Calculated properties

At the LDA level, titanium molybdenum silicide (Ti2MoSi6) (C222, #21) (on the lattice of W2MoSi6) shows a density of states within about 0.2 eV of the Fermi level of 0.298 states/eV per atom.
At the PBEsol level, vanadium niobium antimonide (V2NbSb) (Ama2, #40) shows a density of states within about 0.2 eV of the Fermi level of 0.664 states/eV per atom, a shear modulus (Hill average) of 85.99 GPa, a Young's modulus (Hill average) of 223.6 GPa, a Poisson's ratio (Hill average) of 0.300, a longitudinal speed of sound in a polycrystal of 5.998 km/s and a transverse speed of sound in a polycrystal of 3.207 km/s.
At the PBEsol level, intermetallic Pt2Ni2CuRu3 (Fmmm, #69) (-2% biaxial strain in the (001) plane) shows a density of states within about 0.2 eV of the Fermi level of 1.429 states/eV per atom, an energy relative to the unstrained cell of 11.06 meV/atom and a mean in-plane stress, positive in tension of -7.358 GPa.
According to r²SCAN+D3(BJ), 2H-TaS2 (+1.5% uniaxial strain along [11-20]) has a density of states within about 0.2 eV of the Fermi level of 0.768 states/eV per atom, an energy relative to the unstrained cell of 2.311 meV/atom and a uniaxial stress, positive in tension of 2.626 GPa.
According to HSE03, Mn3FeAl4 (P4/mmm) (-1.5% biaxial strain in the (110) plane) (remark: doubtful: it relaxed to a cell whose proportions differ from the given one's by over 8%) has a density of states within about 0.2 eV of the Fermi level of 0.409 states/eV per atom, a spin polarisation near the Fermi level of -52.71 %, a largest spin moment on one atom of 3.834 μB, an energy relative to the unstrained cell of 10.94 meV/atom and a mean in-plane stress, positive in tension of -3.939 GPa.
At the PBEsol level, gallium carbide (Ga3C) (R-3m, #166) (on the lattice of Al3C) shows a density of states within about 0.2 eV of the Fermi level of 0.319 states/eV per atom, a mean Fermi velocity of 8.808 10⁵ m/s, a Drude plasma energy (mean over directions) of 7.588 eV, a Drude plasma energy (in the basal plane) of 7.871 eV, a Drude plasma energy (along c) of 6.989 eV and a resistivity times mean free path, ρλ (mean over directions) of 8.905 10⁻¹⁶ Ω m².
According to HSE06, Mo2PtRh (I4/mmm) has a density of states within about 0.2 eV of the Fermi level of 0.508 states/eV per atom and a mean Fermi velocity of 6.995 10⁵ m/s.
According to HSE06, intermetallic Ir3Au (R-3m, #166) (+2% biaxial strain in the (0001) plane) has a density of states within about 0.2 eV of the Fermi level of 0.712 states/eV per atom, a mean Fermi velocity of 6.461 10⁵ m/s, an energy relative to the unstrained cell of 22.07 meV/atom and a mean in-plane stress, positive in tension of 11.27 GPa.
According to PBEsol, titanium gold telluride (Ti6AuTe2) (P-62m, #189) (remark: doubtful: the average over energy may be far from the value at the Fermi level itself, and can even change the other way) has a density of states within about 0.2 eV of the Fermi level of 0.843 states/eV per atom.
At the PBEsol level, intermetallic Ag2CuSn (P4/mmm, #123) (on the lattice of Pd2CuSn) shows a density of states within about 0.2 eV of the Fermi level of 0.262 states/eV per atom, a mean Fermi velocity of 11.63 10⁵ m/s, a Drude plasma energy (mean over directions) of 8.307 eV, a Drude plasma energy (in the basal plane) of 8.236 eV, a Drude plasma energy (along c) of 8.446 eV and a resistivity times mean free path, ρλ (mean over directions) of 8.823 10⁻¹⁶ Ω m².
At the r2SCAN level, intermetallic Sc2ZnIn (P4/mmm, #123) (+2.25% shear strain between [100] and [001]) shows a density of states within about 0.2 eV of the Fermi level of 0.673 states/eV per atom, a mean Fermi velocity of 3.157 10⁵ m/s, an energy relative to the unstrained cell of 2.377 meV/atom and a shear stress of 1.668 GPa.
According to PBEsol, intermetallic MgPd2Cd (Fm-3m, #225) has a density of states within about 0.2 eV of the Fermi level of 0.414 states/eV per atom, a mean Fermi velocity of 7.921 10⁵ m/s, a Drude plasma energy (mean over directions) of 7.212 eV and a resistivity times mean free path, ρλ (mean over directions) of 8.716 10⁻¹⁶ Ω m².
According to WC, intermetallic TiW3 (P4/nmm, #129) has a density of states within about 0.2 eV of the Fermi level of 0.972 states/eV per atom.
At the BLYP level, BaCd2AgGe (I4mm) shows a density of states within about 0.2 eV of the Fermi level of 0.373 states/eV per atom.
According to LDA, HfTaV4 (F-43m) has a density of states within about 0.2 eV of the Fermi level of 1.642 states/eV per atom.
According to LDA, intermetallic Ti2Ga (P-62m, #189) has a density of states within about 0.2 eV of the Fermi level of 0.801 states/eV per atom.